K16CoMo7O32 in Pm; r2SCAN+U; surface oxygen vacancy formation energy 0.06 eV
Zn23Be2S24 in P1; HSE06 hybrid DFT; calculated band gap 2.8 eV
PtCu8 in P-1; r2SCAN meta-GGA; ΔE_H* (r2SCAN) -0.45 eV; hydrogen adsorption energy minus sulfur adsorption energy with the r2SCAN meta-GGA functional 1.06 eV
PtCd in Pmma, (001) slab; r2SCAN meta-GGA; E_vac − EF 4.6 eV
Tm2Hf2O7 in P1; HSE06 hybrid DFT; static εr 17
Eu3FeO6 in Cmc2_1; r2SCAN+U; atomic volume 14 Å³ per atom
Sc3InO6 in Pcca; r2SCAN meta-GGA; calculated density 4.70 g/cm³; energy relative to the most stable decomposition products 16 meV atom⁻¹; E_coh per atom 6.49 eV atom⁻¹
AlTa2N3 in P6_3/mmc; HSE06 hybrid DFT; calculated band gap 0.0 eV
TlSc3S5 in C2/m, (100) slab; the study of adsorption in HSE06 (starting from r2SCAN+rVV10's structures); E_ads of CO (HSE06) -0.54 eV
Cu2Ti5O11 in P-1, no spin; r2SCAN+U; calculated direct gap Eg^dir 1.34 eV
HfTi2Nb2C4As in P6_3/mmc; GGA-PBEsol; ΔHf -0.9 eV atom⁻¹
ordered PdTe1.5S0.5 in Cm; r2SCAN+rVV10; atomic volume 23 Å³ per atom
Nb4O3N in Pm-3n; r2SCAN meta-GGA; area-averaged γ of the equilibrium crystal shape (ECS) 1.96 J m⁻²; area fraction of the dominant facet family in the Wulff shape 48 %; flatness of the equilibrium crystal shape 1; degree of elongation of the equilibrium particle shape 1; sphericity of the Wulff shape 0.93; formation energy E_f of 5 nm NPs -1.773 eV atom⁻¹
W2O3(PO4)2 in P2_1/c; r2SCAN+U; ΔHf -2.3 eV atom⁻¹
La2WO6 in I4_1/acd, (112) slab; r2SCAN meta-GGA; surface formation energy 0.7 J m⁻²
ScAlO3 in R3c; DD-RSH-CAM; calculated band gap 8.4 eV
Ti24Ge5N21 in P3m1; r2SCAN meta-GGA; calculated density 5.66 g/cm³; energy relative to the most stable decomposition products 26 meV atom⁻¹; E_coh per atom 6.34 eV atom⁻¹; density of states at the Fermi energy 0.39 per eV per atom
Ti3Ta2Re4Pd in P4/mmm; r2SCAN meta-GGA; atomic volume 16 Å³ per atom
Hf2SiN4 in Fd-3m, (311) slab; r2SCAN meta-GGA; surface formation energy 1.5 J m⁻²
K2PbSnCl6 in P21/c, (100) surface; r2SCAN+rVV10 (remark: perhaps lowered by a distortion); surface formation energy 0.2 J m⁻²
NaBiTeSe in R3m; HSE06 with spin-orbit coupling; calculated band gap 0.9 eV
Ni3N in P6322; r2SCAN meta-GGA; calculated band gap 0.0 eV
Sc4Hf2C5 in C2/m, dilute O solute; r2SCAN meta-GGA; enthalpy of solution of O substituting for C -7.09 eV; enthalpy of solution of O substituting for C at the solubility limit -0.24 eV; ΔV per O-for-C substitution -6.3 Å^3
cubic Y2O3 in Ia-3; r2SCAN+U; calculated density 5.02 g/cm³; vs lab value: density 5.03 g/cm³ (cubic, X-ray density)